{"compound": "Ti₃MoSi₄", "space_group": "Pm", "system": "Sn substituting for Si (SnSi) (site 4 of 4), 25% Sn", "method": "RPBE", "DOS within ~0.4 eV of EF [states/eV per atom]": 0.635}
{"compound": "MoGeSi", "space_group": "P21/m", "method": "DFT (PBE)", "DOS within ~0.4 eV of EF [states/eV per atom]": 0.132}
{"compound": "cuprostibite (dicopper antimonide)", "system": "Ag substituting for Cu (AgCu) (12-fold site), under -1.5% of biaxial strain in the (001) plane, 1 in 16", "method": "r²SCAN+rVV10", "DOS within ~0.4 eV of EF [states/eV per atom]": 0.289}
{"compound": "L12 tantalum trialuminide", "system": "Au substituting for Al (AuAl), 1 in 24", "method": "DFT-LDA", "DOS within ~0.4 eV of EF [states/eV per atom]": 0.567}